DFT results

| compound | space group | case | method | remark | result | lab value |
|---|---|---|---|---|---|---|
| Zr3RuZn2 | P4/mmm | - | LDA | - | density of states within about 0.4 eV of the Fermi level 0.572 states/eV per atom | - |
| Ca3InN3(0001) surface | P63/m | 5.0 Å thick layer | HISS+SOC | - | theoretical band gap 2.4 eV | - |
| Ca2MgCu4 | I4/mcm | (101) surface, 6.0 Å film | r²SCAN | - | theoretical band gap 0.0 eV | - |
| ordered Sn0.5Ge0.5Si2N4 | I-4 | - | DD-r2SCANH | - | theoretical widest gap near the Fermi level 4.903 eV; theoretical gap between filled and empty levels 4.903 eV | - |
| Sc2CF2 | P-3m1 | 2D slab, 1 ML | vdW-DF3-opt1 | - | electron affinity 4.1 eV | - |
| PdAu4Ag4 | I4/mmm | Li substituting for Ag, 1 in 12 | LDA | - | density of states within about 0.4 eV of the Fermi level 0.245 states/eV per atom | - |
| CaY2Zn2 | - | (100) film, about 12 Å thick (on the ordered crystal's own axes) | GGA-PBEsol | - | work function 3.5 eV | - |
| TiSnS2Se2 | Cm | neutral S-on-Ti antisite, supercell of 36 atoms | HISS | - | density of states within about 0.4 eV of the Fermi level 0.023 states/eV per atom | - |
| RuRhAl2 | Fm-3m | - | HSE | doubtful | density of states within about 0.4 eV of the Fermi level 0.242 states/eV per atom | - |
| ordered Hf0.2Ti0.8C | I4/mmm | - | r2SCAN+rVV10 | - | formation energy -1.0 eV per atom | - |
| TaMn2Co3 | Cmmm | - | r²SCAN | - | longitudinal speed of sound in a polycrystal 5.743 km/s; transverse speed of sound in a polycrystal 3.261 km/s; elastic Debye temperature 462.3 K | - |
| Zr2ZnSi | C2 | Hf-on-Zr substitution (next to 3 Si and 4 Zn), substituted fraction x = 1/14 | PET-OMat-S (machine-learned potential) | - | substitution energy 0.2 eV | - |
| Si7Ge4Sn3 | Cm | neutral vacancy on the Sn sublattice (next to 3 Si and 1 Sn), relative to the pure elements, supercell of 42 atoms | GGA-PBEsol | doubtful | formation energy 2.3 eV | - |
| Hf2TiNi(110) surface | P4/mmm | 8.8 Å thick layer | GGA-PBEsol | - | density of states within about 0.2 eV of the Fermi level 1.170 states/eV per atom | - |
| TiTa2W8 | C2/m | - | HSE | doubtful: it includes the strain energy of another functional's geometry | formation energy -0.1 eV per atom | - |
| GeSc2Te4(100) surface | I-4m2 | 5.8 Å thick layer | HSEsol | - | theoretical smallest direct gap 1.801 eV | - |
| MnPtTe4 | P2/m | - | HSE | - | theoretical band gap 0.0 eV | - |
| RhPtPd4 | - | (001) thin film, thickness t ≈ 13 Å (ordered-cell indices) | GGA-PBEsol | - | lattice constant a 8.125 Å; lattice constant b 10.22 Å; mean distance to the nearest neighbour 2.648 Å; height between the outermost atoms 11.83 Å | - |
| PuBi | Fm-3m | (110) surface, 8.9 Å film | BEEF-vdW | not the ground state | density of states within about 0.2 eV of the Fermi level 4.675 states/eV per atom; spin polarisation near the Fermi level 90.08 %; largest spin moment on one atom 5.380 μB | - |
| CuAl7 | P4/mmm | Au-on-Cu substitution, substituted fraction x = 1/4 | HSE | doubtful | density of states within about 0.4 eV of the Fermi level 0.296 states/eV per atom | - |
| PoGa2Se4 | I4/m | (100) surface, 11.3 Å film | HSE | doubtful: it includes the strain energy of another functional's geometry | surface energy 0.2 J/m² | - |
| diiron trioxide (Fe2O3) | R-3c | - | WC | - | theoretical band gap 0.0 eV | Fe2O3 (α, R-3c): band gap 2.2 eV (pure) |
| HfNb2VC4(100) surface | I4/mmm | 11.1 Å thick layer | r²SCAN | - | work function 3.7 eV | - |
| HfZr2Rh2NiAl3 | Cm | neutral Al vacancy (site 1 of 2), 27-atom cell | optB88-vdW | - | density of states within about 0.4 eV of the Fermi level 0.574 states/eV per atom | - |
| CsZn2BO3Cl2 | R32 | - | TASK | - | theoretical widest gap near the Fermi level 6.090 eV; theoretical gap between filled and empty levels 6.090 eV | - |
| ZrIrSn | P-62c | Mn-on-Ir substitution (10-fold site), substituted fraction x = 1/12 | HSE03 | - | density of states within about 0.4 eV of the Fermi level 0.320 states/eV per atom | - |
| Cs2Te3 | Cmc21 | Ba-on-Cs substitution (8-fold site), 8.33% Ba-doped | r²SCAN | doubtful: the cells may differ in a second way, such as a distortion that only some of them made, so their differences needn't come from the stated change | theoretical widest gap near the Fermi level 0.496 eV | - |
| Hf2As(10-10) surface | P-62m | 6.2 Å thick layer | r²SCAN | - | surface energy 1.5 J/m² | - |
| Cu3NbSeTe3 | R3m | Cl substituting for Se, 1 in 4 | r2SCAN+D3(BJ) | - | theoretical widest gap near the Fermi level 0.929 eV; theoretical gap between filled and empty levels 0.000 eV | - |
| FeAs4 | C2/m | C substituting for As (next to 3 As and 1 Fe), 1 in 24 | SCAN+rVV10 | doubtful: it includes the strain energy of another functional's geometry | substitution energy 3.2 eV | - |
| BaCuZn2(11-20) surface | R-3m | 6.4 Å thick layer | r2SCAN+SOC | - | density of states within about 0.2 eV of the Fermi level 0.682 states/eV per atom | - |
| AgCu3 | R-3m | (11-20) surface, 4.0 Å film | GGA-PBEsol | - | surface energy 1.6 J/m² | - |